crystal; space group; case; functional; remark; result
amorphous InGaZnO4 (cooled at 3 K/ps); -; "Zn atom (bonded to 5 O; 3.04 Å from the defect) at interstitial H (charge -1; as a hydroxyl; nearest metals Zn at 2.3 Å, Zn at 2.5 Å, In at 2.6 Å, In at 2.6 Å and Ga at 3.0 Å)"; HSE06 on r2SCAN geometries; "such values missed their lab check; a learned potential made the glass; it may ionize in a larger cell; metals trap two of the electrons, and in HSE06 such forms are almost never as stable as charge +1"; quadrupole coupling C_Q of ⁶⁷Zn -15.8 MHz
threefold-coordinated Si atom with one dangling bond and three Si neighbours, near the interface between SiO2 and Si(001) (model no. 3); -; 0.8 Å into the Si from interface 2, total charge 0, reaction: Si• + H2 → Si-H + H; HISS; "one path at one site in one model; the same calculation in HSE06 missed its lab check"; "energy of the initial state relative to the neutral dangling bond alone and H2 in the gas 0.26 eV; energy of the transition state relative to the neutral dangling bond alone and H2 in the gas 1.30 eV; reaction energy from separated reactants to separated products 1.09 eV"
Sn_In + H near the a-Al2O3/bixbyite-In2O3(001) interface; -; 3.7 Å into the bixbyite In2O3 from interface 1; HISS; "one site in one model; not checked against measurements"; passivation reaction energy (negative if exothermic) exchanging atoms with H2 molecules (Fermi level at mid-gap of bixbyite In2O3) -1.08 eV
Ga-Zn-O in the amorphous phase (Ga:Zn at. ratio 1:5); -; "Zn atom (neighbours O at 1.92, 1.97, 2.01 and 2.06 Å; nearest metal Zn at 2.76 Å; 4.6 Å from the defect) at an O vacancy (charge +1; the missing O was bonded to 1 Ga and 2 Zn; nearest metals Ga at 1.7 Å, Zn at 1.9 Å, Zn at 2.0 Å, Ga at 3.1 Å and Zn at 3.2 Å)"; HSE06 on r2SCAN geometries; "a learned potential made the glass; this form is never the stable one in HSE06"; "net s spin on the atom (in its PAW sphere) 0.002 electrons; net p spin on the atom (in its PAW sphere) 0.002 electrons; net d spin on the atom (in its PAW sphere) 0.002 electrons"
alpha-quartz silica; P3221; substitutional Zr on the Si site (Zr_Si), charge -1, spin 1/2, about C2 symmetry, nucleus: O with 2 Si at 1.60 to 1.63 Å, 3.56 Å from the atom with the most spin, mean of 2 alike; HSE06; a lower, rearranged state exists; "principal ¹⁷O hyperfine value (smallest in size) -15.7 MHz; principal ¹⁷O hyperfine value (middle in size) -15.8 MHz; principal ¹⁷O hyperfine value (largest in size) -18.2 MHz; core-polarization part of the isotropic ¹⁷O hyperfine coupling 0.19 MHz"
(0001) surface of β-Si3N4 with 6.0 OH and 6.0 NH groups per square nanometre; -; reaction O-H* + Hf(MeCp)2Me(OMe) → O-Hf(MeCp)2Me* + MeOH (Hf(MeCp)2Me(OMe) = methoxo(methyl)bis(methylcyclopentadienyl)hafnium), 1.50 nm² cell; r2SCAN+rVV10; the slab has a lower form; "Bader charge of the reacting H atom at the transition state 0.65 e; Bader charge of the reacting Hf atom at the transition state 2.25 e"
gas-phase dissociative ionization e⁻ + ZnCl2(NCMe) → ZnCl2 + MeCN⁺ + 2 e⁻; -; NCMe: acetonitrile; B2GP-PLYP-D3(BJ)//ωB97X-D3(BJ); not checked against measurements; thermochemical threshold energy at 0 K 12.72 eV
amorphous In-Ga-Zn-O (In:Ga:Zn = 1:1:2); -; "O atom (bonded to 2 In and 1 Ga; 2.47 Å from the defect) at an O vacancy (charge 0; the missing O was bonded to 1 In and 2 Ga; nearest metals Ga at 1.5 Å, Ga at 1.6 Å, In at 2.3 Å, Zn at 3.1 Å and Ga at 3.4 Å)"; HSE06 on r2SCAN geometries; "such values missed their lab check; a learned potential made the glass; the sign means little, as η is near 1"; quadrupole coupling C_Q of ¹⁷O 5.43 MHz
bare NiAl(110); -; "C atom (bonded to 3 H and C; one of 2 alike) of intact adsorbed SiH3(NEt2), coverage 1.08 per nm²"; r2SCAN on r2SCAN+rVV10 geometries; -; "Bader charge of C (ground state) 0.06 e; range of the initial-state C 1s shifts over the like atoms (highest less lowest) 0.24 eV"
a free-standing (11-20) film of 10 cation layers cut from wurtzite (P63mc) AlN; -; with 1 HF taken up on each face per 27 Å² cell; one-shot HSE06 on r2SCAN+rVV10 orbitals and geometries; "this method missed its lab check; sensitive to the arrangement of H; the k-mesh can miss a band edge"; ionisation energy (from the bulk band edge, mean of both faces) 7.88 eV
amorphous Ga-Zn oxide (Ga:Zn = 1:1); -; "Zn atom (neighbours O at 1.91, 2.00, 2.05 and 2.16 Å; H at 1.76 Å; nearest metal Zn at 2.88 Å; 1.76 Å from the defect) at interstitial H (charge 0; as H on metal; nearest metals Zn at 1.8 Å, Zn at 1.9 Å, Ga at 2.5 Å, Ga at 3.2 Å and Zn at 3.5 Å)"; r²SCAN; "a learned potential made the glass; the structure isn't a minimum in HSE06; the isotropic part lacks core polarization; this form is never the stable one in HSE06"; "isotropic ⁶⁷Zn hyperfine coupling -38.6 MHz; principal ⁶⁷Zn hyperfine value (smallest in size) -24.3 MHz; principal ⁶⁷Zn hyperfine value (middle in size) -37.1 MHz; principal ⁶⁷Zn hyperfine value (largest in size) -54.3 MHz"
silicon; Fd-3m; ordered alloy with arsenic at a site fraction x = 1/8 on the silicon sublattice, neutral Si7As cell of symmetry P-43m, in shear on (111) along [11-2], other stresses relaxed; HSE06 on r2SCAN geometries; "not checked against measurements; a rough estimate, from a coarse k-mesh; another distortion may set in much earlier; earlier instabilities weren't tested"; ideal shear strength (estimated at r2SCAN's peak strain) 7.84 GPa
a single Ru adatom on Mo(110) with Ag in a quarter of its top layer; -; -; transition-state theory on RPBE with r2SCAN+rVV10's prefactor; "not checked against measurements; the adatom is metastable, as it's lower once it enters or rearranges the surface; the added element's arrangement is assumed"; "rate per path of hopping in the easiest direction (25 °C) 1.1e-16 s⁻¹; rate per path of hopping in the easiest direction (100 °C) 5.8e-11 s⁻¹; rate per path of hopping in the easiest direction (250 °C) 0.00020 s⁻¹; rate per path of hopping in the easiest direction (400 °C) 0.82 s⁻¹"
molybdenum disilicide; I4/mmm; freestanding nanowire (growth direction [100], diameter 1.65 nm), 51 atoms per repeat, as Mo17Si34, 300 K, current along the wire; PBEsol + non-self-consistent spin-orbit coupling on rescaled r2SCAN geometries; "not checked against measurements; functionals differ widely on its moments; its moments gain little, and may vanish with more k-points; the k-mesh may miscount a channel"; "ballistic conductance (Fermi level shifted by -0.2 eV) 8.09 G₀; ballistic conductance (Fermi level shifted by -0.1 eV) 8.12 G₀; ballistic conductance (Fermi level shifted by +0.1 eV) 6.95 G₀; ballistic conductance (Fermi level shifted by +0.2 eV) 6.65 G₀"
excess Mo atom in non-crystalline Pd80Si20; -; relaxed from the largest voids, mean over sites; PBEsol on r2SCAN geometries; "not checked against measurements; a learned potential made the glass"; solution energy (against bulk Mo) 1.26 eV
the gas-phase dissociative ionization e⁻ + MnI(CO) → Mn(CO) + I⁺ + 2 e⁻; -; -; PBE0-D3(BJ)//ωB97X-D3(BJ); "not checked against measurements; includes a large, rough spin-orbit shift; a ligand is only loosely held, with no true bond"; thermochemical threshold energy at 0 K 13.63 eV
cobalt monosilicide; P213; freestanding nanowire (growth direction [110], diameter 1 nm), 46 atoms per repeat, as Co23Si23; r²SCAN; magnetic here, unlike the bulk, perhaps spuriously; "largest atomic magnetic moment 1.44 μB; lowest atomic magnetic moment (negative if opposed to the largest) -0.07 μB; net sum of the atomic magnetic moments (per 46-atom cell) 14.97 μB"
α-quartz germanium dioxide; P3121; substitutional As on the O site (As_O); DD-RSH-CAM; -; "distance from the As atom to its nearest neighbour, O (charge +1) 1.78 Å; displacement of the As atom from the lattice site (charge +1) 1.01 Å; distance from the As atom to its nearest neighbour, Ge (charge 0) 2.30 Å; displacement of the As atom from the lattice site (charge 0) 0.85 Å; distance from the As atom to its nearest neighbour, Ge (charge -1) 2.26 Å; displacement of the As atom from the lattice site (charge -1) 0.89 Å"
aqueous [Rh(H2O)6]³⁺ ion; -; octahedral, singlet; ωB97M-V/SMD//B3LYP-D4 with 12 explicit outer waters; -; mean total intrinsic atomic orbital charge on the outer waters 1.00 e
(0001)-oriented α-Al2O3 with a hydroxylated surface (15.3 bridging OH sites/nm²); -; "band of the O-H stretch of OH bonded to two Al (the lower in wavenumber of 2 such; one mode per cell) at the reacting site before the step O-H* + O-HfCl3* → (O)2HfCl2* + HCl (earlier: HfCl4 binds at O-H and loses Cl as HCl), 1.4 nm² cell"; rev-vdW-DF2; such values missed their lab check in r2SCAN+rVV10; harmonic wavenumber 3651 cm-1
In-Ga-O in the amorphous phase (In:Ga at. ratio 1:5); -; "Ga atom (neighbours O at 1.85, 1.88 and 1.91 Å; H at 1.57 Å; nearest metal In at 3.18 Å; 1.56 Å from the defect) at an O vacancy holding one H (charge 0; as H on metal; the missing O was bonded to 1 In and 2 Ga; nearest metals Ga at 1.9 Å, In at 2.1 Å, Ga at 2.1 Å, Ga at 3.1 Å and Ga at 3.6 Å)"; r²SCAN; "a learned potential made the glass; this form is never the stable one in HSE06"; "net s spin on the atom (in its PAW sphere) 0.012 electrons; net p spin on the atom (in its PAW sphere) 0.020 electrons; net d spin on the atom (in its PAW sphere) 0.002 electrons"
aluminum arsenide; F-43m; P_As at the (111) intrinsic stacking fault, charge 0; HSE06 on r2SCAN geometries; not checked against measurements; "segregation energy (on the site nearest the fault plane, negative if bound) 0.004 eV; segregation energy (on the lowest site near the fault, negative if bound) 0.001 eV"
an N dangling bond (backed by three Ga) near the interface of SiO2 on the polar faces of Al0.25Ga0.75N; -; 1.1 Å into the Al0.25Ga0.75N from interface 2, the N face, (000-1), of Al0.25Ga0.75N against SiO2; HSE06; "one site in one model; the defect moves or rebonds away from this site; not converged with the cell's size; this method failed its lab check on Si and SiC; includes rebonding"; mass-weighted displacement ΔQ between the charge states (+1/0) 15.0 amu^½ Å
gaseous S(NEt2)2; -; -; PBE0-D3(BJ); -; "shortest S-N distance (centre to ligand) 1.672 Å; longest S-N distance (centre to ligand) 1.683 Å; intrinsic atomic orbital charge on the central S 0.40 e; Bader charge on the central S 0.89 e"